Computed values

r²SCAN+rVV10//rev-vdW-DF2 run on the reaction cyclo[CCHCHCHCHCH]* → cyclo[CCCHCHCHCH]* + H* on Rh(211) (remark: the same calculation in rev-vdW-DF2 missed its lab check; the slab's lower magnetic state isn't used) finished: activation barrier from the adsorbed reactant = 0.81 eV
r²SCAN+rVV10//rev-vdW-DF2 run on breakup of surface-bound SiF₄ into surface-bound SiF₃ and F fragments on (021)-oriented, Si-terminated C49 TiSi₂ (crystal axes chosen so that a < c < b) (remark: the same calculation in rev-vdW-DF2 missed its lab check; DFT didn't follow the whole path) finished: activation barrier from the adsorbed reactant = 0.47 eV, energy of the transition state relative to the gas-phase reactant = 0.25 eV
RPBE//rev-vdW-DF2 run on bond scission of adsorbed CH₃N(CH₃)CH₂CN(CH₃)CH₃ that gives CH₃N(CH₂)CH₂CN(CH₃)CH₃* and H* on nickel (111) finished: activation barrier from the adsorbed reactant = 0.94 eV
RPBE//rev-vdW-DF2 run on reaction Ru(chd)(CO)3* → Ru(chd)(CO)2* + CO* on Al-terminated RuAl(100), chd: 1,3-cyclohexadiene (remark: an adsorbed state has a lower form, perhaps behind a barrier; DFT didn't follow the whole path; the reactant is unbound in this method, so this means little) finished: activation barrier from the adsorbed reactant = 0.64 eV
rev-vdW-DF2 run on bond scission of adsorbed CH₃CH₂OH that gives CH₂CH₂OH* and H* on cobalt (0001) (remark: this method missed its lab check) finished: activation barrier from the adsorbed reactant = 0.83 eV, energy of the transition state relative to the gas-phase reactant = 0.19 eV
rev-vdW-DF2 run on the reaction CH3C(CH)O* → CH3CCH* + O* on Si-terminated CoSi2(111) (remark: this method missed its lab check) finished: activation barrier from the adsorbed reactant = 1.29 eV
r²SCAN+rVV10//rev-vdW-DF2 run on the reaction RuCp2* → Ru(Cp)* + (Cp)* on Ru(0001) precovered with 5.0 O per nm², 1.59 nm² cell (remark: the same calculation in rev-vdW-DF2 missed its lab check on clean surfaces' barriers; DFT didn't follow the whole path) finished: activation barrier from the adsorbed reactant = 1.44 eV, energy of the transition state relative to the gas-phase reactant = 0.13 eV
optB88-vdW//rev-vdW-DF2 run on reaction MoO2(acac)* → MoO(acac)* + O* on Mo(110), acac: acetylacetonate (remark: the same calculation in rev-vdW-DF2 missed its lab check; the barrier may be too low, as DFT didn't follow the whole path) finished: activation barrier from the adsorbed reactant = 0.12 eV
rev-vdW-DF2 run on bond scission of adsorbed SiI₃N(CH₃)₂ that gives N(CH₃)₂* and SiI₃* on the Si-terminated (101̄2) surface of NbSi₂ (remark: this method missed its lab check; only an estimate, as no saddle converged; further bonds break past the saddle) finished: activation barrier from the adsorbed reactant = 0.10 eV, energy of the transition state relative to the gas-phase reactant = -0.99 eV
rev-vdW-DF2 run on reaction Cu(dmap)2* → Cu(CH3N(CH3)CH2CH(CH2)O)(dmap)* + H* on Al-terminated θ-CuAl2(001) precovered with 1.1 dmap per nm², 1.83 nm² cell, dmap: 1-dimethylamino-2-propoxide (remark: this method missed its lab check on clean surfaces' barriers; the surface itself rearranges) finished: activation barrier from the adsorbed reactant = 1.75 eV, energy of the transition state relative to the gas-phase reactant = -2.54 eV
rev-vdW-DF2 run on loss of CH₃* from Al(CH₃)* to leave Al* on the Cu(111) facet (remark: this method missed its lab check) finished: activation barrier from the adsorbed reactant = 1.47 eV
r²SCAN+rVV10//rev-vdW-DF2 run on SiFN(CH₃)₂(ads) → N(CH₃)₂(ads) + SiF(ads) on mixed-terminated (Ni/Si) NiSi(111) (remark: the same calculation in rev-vdW-DF2 missed its lab check; the surface itself rearranges) finished: activation barrier from the adsorbed reactant = 0.71 eV
r²SCAN+rVV10//rev-vdW-DF2 run on the reaction AlH(CH3)F* → AlHF* + CH3* on Al-terminated γ-TiAl(110) (remark: the same calculation in rev-vdW-DF2 missed its lab check; the slab's lower magnetic state isn't used) finished: activation barrier from the adsorbed reactant = 0.87 eV, energy of the transition state relative to the gas-phase reactant = -1.27 eV
r²SCAN+rVV10//rev-vdW-DF2 run on the reaction SiH3N(C(CH3)(NCH3))(CH3)* → SiH2N(C(CH3)(NCH3))(CH3)* + H* on Co/Si-terminated CoSi(100) (remark: the same calculation in rev-vdW-DF2 missed its lab check; it probably has a faster way to split; the slab's lower magnetic state isn't used) finished: activation barrier from the adsorbed reactant = 0.06 eV, energy of the transition state relative to the gas-phase reactant = -3.01 eV
r²SCAN+rVV10//rev-vdW-DF2 run on the reaction CH3I* → CH3* + I* on Al-terminated Al3Ti(110) (remark: the same calculation in rev-vdW-DF2 missed its lab check) finished: activation barrier from the adsorbed reactant = 0.62 eV, energy of the transition state relative to the gas-phase reactant = 0.17 eV
r²SCAN+rVV10//rev-vdW-DF2 run on splitting of adsorbed H₂ into 2 adsorbed hydrogen atoms on the iridium (111) surface carrying 7.8 CH species per square nanometer, A = 1.03 nm² (remark: the same calculation in rev-vdW-DF2 missed its lab check on clean surfaces' barriers; a stray imaginary mode, so a lower structure may lie near; the saddle is mainly another motion than the bond's breaking) finished: activation barrier from the adsorbed reactant = 0.22 eV, reverse activation barrier from the separately adsorbed products = 0.99 eV, energy of the transition state relative to the gas-phase reactant = 0.07 eV
rev-vdW-DF2 run on the reaction MoOCl4* → MoOCl3* + Cl* on Si-terminated Mo5Si3(110) (remark: this method missed its lab check; it probably has a faster way to split) finished: activation barrier from the adsorbed reactant = 0.10 eV, energy of the transition state relative to the gas-phase reactant = -3.37 eV
r²SCAN+rVV10//rev-vdW-DF2 run on elementary step AlH₂(N(CH₃)₂)* → AlH(N(CH₃)₂)* + H* over the Al/Ni-terminated NiAl(110) slab (remark: the same calculation in rev-vdW-DF2 missed its lab check) finished: activation barrier from the adsorbed reactant = 0.14 eV, energy of the transition state relative to the gas-phase reactant = -2.64 eV
optB88-vdW//rev-vdW-DF2 run on elementary step Mo(NH₂)(HI)* → Mo(NH₂)* + HI* on the Mo/N termination of β-Mo₂N(001) (remark: the same calculation in rev-vdW-DF2 missed its lab check) finished: activation barrier from the adsorbed reactant = 0.40 eV
rev-vdW-DF2 run on reaction Pt(MeCp)(CH3)* → Pt(CH3)* + (MeCp)* on Pt(111) (remark: this method missed its lab check) finished: activation barrier from the adsorbed reactant = 0.50 eV
rev-vdW-DF2 run on dissociation of adsorbed SiBr₄ into SiBr₃* and Br* on Si-terminated t-WSi₂(112) (tetragonal) (remark: this method missed its lab check) finished: activation barrier from the adsorbed reactant = 0.29 eV, energy of the transition state relative to the gas-phase reactant = -0.24 eV
RPBE//rev-vdW-DF2 run on CH₃CH* → CH₂CH* + H* on Al/Rh-terminated RhAl(110) finished: activation barrier from the adsorbed reactant = 0.61 eV
rev-vdW-DF2 run on oxygen transfer from CH₃C(O)CHC(CH₂)O* to the Sc/Si-terminated ScSi(010) surface (c < a < b axis convention) to give CH₃C(O)CHCCH₂* and O* (remark: this method missed its lab check; the program warned about an electronic state) finished: activation barrier from the adsorbed reactant = 1.23 eV
r²SCAN+rVV10//rev-vdW-DF2 run on Al(CH₃CH(CH₂)CH₃)2(Me-amd)* → Al(CH₃CH(CH₂)CH₃)(Me-amd)* + CH₃CH(CH₂)CH₃* on the Al/Sc-terminated Al₃Sc(111) surface, Me-amd: N,N'-dimethylacetamidinate (remark: the same calculation in rev-vdW-DF2 missed its lab check) finished: activation barrier from the adsorbed reactant = 0.72 eV, energy of the transition state relative to the gas-phase reactant = -0.89 eV
r²SCAN+rVV10//rev-vdW-DF2 run on formation of Ir* and F* from IrF* on the Si-terminated IrSi(011) slab (bulk lattice parameters b < a < c) (remark: the same calculation in rev-vdW-DF2 missed its lab check; the saddle has no imaginary mode on a rigid slab; an earlier saddle may be higher) finished: activation barrier from the adsorbed reactant = 0.41 eV
optB88-vdW//rev-vdW-DF2 run on the reaction HCl* → Cl* + H* on Ni-terminated δ-Ni2Si(100) (axes b < a < c) (remark: the same calculation in rev-vdW-DF2 missed its lab check; the saddle is mainly another motion than the bond's breaking) finished: activation barrier from the adsorbed reactant = 0.07 eV, energy of the transition state relative to the gas-phase reactant = -0.42 eV
optB88-vdW//rev-vdW-DF2 run on the reaction Ti(NH3)I4* → Ti(NH2)I4* + H* on N/Ti-terminated TiN(100) (remark: the same calculation in rev-vdW-DF2 missed its lab check) finished: activation barrier from the adsorbed reactant = 1.64 eV
optB88-vdW//rev-vdW-DF2 run on CHCHCH(ads) → C₂H₂(ads) + CH(ads) on mixed-terminated (Al/Ir) IrAl(110) (remark: the same calculation in rev-vdW-DF2 missed its lab check; a much lower path may exist) finished: activation barrier from the adsorbed reactant = 1.47 eV
r²SCAN+rVV10//rev-vdW-DF2 run on dissociation of adsorbed Si₃H₈ into SiH₃SiH₂SiH₂* and H* on Si-terminated t-MoSi₂(112) (tetragonal) (remark: the same calculation in rev-vdW-DF2 missed its lab check) finished: activation barrier from the adsorbed reactant = 0.32 eV, energy of the transition state relative to the gas-phase reactant = -0.21 eV